First-principles data

Stillinger-Weber (force field) gives Cd6SSe5 (P3m1, No. 156) (applied [0001]–[11-20] shear of +1.12%) an E_strain of 0.322 meV per atom and a σ_shear of 0.339 GPa.